Computed values

[GGA-PBE] BaSrTi2O6 [I4mm], substitutional iron on the titanium site, 1/6 substitution (remark: doubtful: the moment doesn't fit the electron count, so bands are partly filled on this k-mesh): total spin magnetic moment of the cell = 3.874 Bohr magnetons, maximum spin magnetic moment on a single atom = 3.146 Bohr magnetons
[r²SCAN] IrRhAl2 [P4/mmm]: DOS near E_F (about ±0.4 eV) = 0.282 states/eV per atom
[r²SCAN] B4N3P [Cm]: lattice parameter a = 9.090 Å, b-axis length = 2.728 Å, lattice parameter c = 4.779 Å, density = 3.310 g/cm³, mean NN distance = 1.623 Å, angle between the a and c axes of the conventional cell = 100.3 degrees
[GGA-PBEsol] CrTi3ZrN5 [I4mm]: cell volume per atom = 9.8 Å3/atom
[rev-vdW-DF2] α-GeSe, isolated sheet, 2-layer slab (remark: doubtful): energy of cleavage = 0.47 J/m²
[mBJ] CsH2PO4 [P21/m], neutral O interstitial, 32-atom cell (remark: doubtful: the cell's symmetry or starting geometry may have kept it from a lower structure): maximum spin magnetic moment on a single atom = 1.493 Bohr magnetons
[r²SCAN+rVV10] WSiC2 [P3m1]: DOS near E_F (about ±0.4 eV) = 0.334 states/eV per atom
[GGA-PBEsol] CaSc2CO2(100) surface [I4/mmm], 3.9 Å slab (remark: doubtful: it includes the strain energy of another functional's geometry): E_surf = 0.93 J/m²
[GGA-PBE] CdSbSe3, neutral selenium vacancy in a sheet, 30-atom supercell, referenced to the pure elements (remark: doubtful: it includes the strain energy of another functional's geometry): ΔE_f = -0.35 eV
[HSE06@PBE] Ge3Si(100) surface [C2/m], slab thickness 6.5 Å, H-passivated: calculated minimum vertical band gap = 1.758 eV
[GGA-PBE] AgInAsI(11-20) surface [R3m], 6.5 Å slab: calculated minimum vertical band gap = 1.020 eV
[revPBE] CuPt-ordered Ga2AsSb [R3m], (11-20) surface, 10.4 Å film: ionisation energy = 4.46 eV